Formula & Case & Method & Remark & log10 of the uptake rate on TiSi2(001) over that on HfO2 at 150 °C & log10 of the uptake rate on TiSi2(001) over that on HfO2 at 250 °C & log10 of the uptake rate on TiSi2(001) over that on HfO2 at 350 °C \\
\hline
bare C54-TiSi2(001) substrate against an amorphous HfO2 substrate with 6.7 × 10¹⁴ OH/cm² & initial uptake of tetrakis(dimethylamido)hafnium after the inhibitor butylphosphonic acid (100 Pa; a full layer wherever it stays), precursor partial pressure 10 Pa & transition-state theory on r2SCAN+rVV10 (no better than guessing on published processes) & this method missed its lab check on sticking probabilities; first steps on ideal surfaces, not a film's selectivity; one patch of a glass that a learned potential made; the slab has a lower form; this approach missed its lab check on selectivity; uptake on HfO2 is rough; uptake on TiSi2(001) is rough & 1.2 & 1.2 & 1.1 \\